formula, space group, case, functional, quadrupole coupling constant CQ(²⁷Al) [MHz], nuclear quadrupole coupling asymmetry η, Voronoi spin population of the atom [electrons], atomic s spin population ρs (PAW sphere) [electrons], p contribution to the site's PAW-sphere spin magnetisation [electrons], atomic d spin population ρd (PAW sphere) [electrons]
wurtzite AlN, "P63mc, hexagonal", "complex formed by a vacancy on the N sublattice and a Sc atom occupying an Al lattice site, charge +2, spin 1/2, about Cs symmetry, nucleus: Al with 3 N at 1.82 to 1.84 Å, 3.43 Å from the atom with the most spin", HSE, 25.8, 0.11, 0.059, -0.001, 0.002, 0.003